Calculated properties

crystal  space group  theory  result
La6P3Se2S  C2/m  r2SCAN+rVV10  mean net atomic charge of La from Bader analysis 1.64 e; mean net atomic charge of P from Bader analysis -1.84 e; mean net atomic charge of Se from Bader analysis -1.42 e; mean net atomic charge of S from Bader analysis -1.48 e
Cr2 Ge1 V1  P4_2/mmc  DFT (r2SCAN)  real part of the relative permittivity at 633 nm 2.6; Im(ε) at 633 nm 27